Simulation summary

Task: estimate the HSE06 on r²SCAN geometries result for a Zn atom (bonded to 3 O; to 4 O without the defect; 2.51 Å from the defect) at an O vacancy (charge 0; the missing O was bonded to 2 Ga and 2 Zn; nearest metals Ga at 1.5 Å, Ga at 1.6 Å, Zn at 2.5 Å, Zn at 3.3 Å and Zn at 3.6 Å) in underdense amorphous InGaZnO4 of density 5.24 g/cm³ (remark: such values missed their lab check; a learned potential made the glass).
Answer: ⁶⁷Zn quadrupolar coupling constant C_Q 54.2 MHz